DFT results

| crystal | symmetry | case | method | r_min(K–N), charge state q = +2 [Å] | off-center distance of the K dopant, charge state +2 [Å] | r_min(K–N), charge state q = +1 [Å] | off-center distance of the K dopant, charge state +1 [Å] | r_min(K–N), charge state q = 0 [Å] | off-center distance of the K dopant, charge state 0 [Å] |
|---|---|---|---|---|---|---|---|---|---|
| GaAl7N8 | Cm | K_Al defect, ordered-alloy cell, site 2a, N coordination number 4, mean interatomic distance to these N atoms 1.90 Å | HSE06 hybrid DFT | 2.34 | 0.02 | 2.34 | 0.08 | 2.32 | 0.17 |